Compound, Space group, Case, Method, Calculated band gap E_g [eV], measured
LaBiO2Br2, P4mm, -, rev-vdW-DF2, 2.1, -
TiCo₄Ge₆(100) slab, No. 121, 9.1 Å film, HSE06 hybrid DFT, 0.0, -
YAgSTe, No. 12, -, DFT (PBEsol), 1.4, -
ZnInAsSe, R3m, "(11-20) surface, 4.2 Å film", HISS, 2.9, -
Hf₂ZrNi(110) slab, No. 123, 6.7 Å film, HSE06 hybrid DFT, 0.0, -
CuAl5, P4/mmm, "(101) surface, 8.2 Å film", DFT-LDA, 0.0, -
Ag₆InSb, No. 139, -, r2SCAN+SOC, 0.0, -
HgS, Pmn21, "(100) surface, 15.3 Å film", DFT (PBEsol), 0.8, "bulk HgS (red HgS, P3121): band gap 2.1 eV"
Ga₄AlSb₅(100) slab, No. 82, 4.8 Å film, WC, 0.2, "Al0.2Ga0.8Sb (alloy, F-43m): band gap 0.94 eV (300 K, cast ingot, p-type 8.6e17 to 2.8e18 cm-3, optical)"
Bi₂Si₂O₇(110) slab, No. 12, 5.6 Å film, HSE06 hybrid DFT, 3.9, -
Mg₄PtCu(100) slab, No. 97, 12.8 Å film, HSE06 hybrid DFT, 0.0, -
Cs₂SrMgBi₂, No. 115, -, HSE06 hybrid DFT, 1.1, -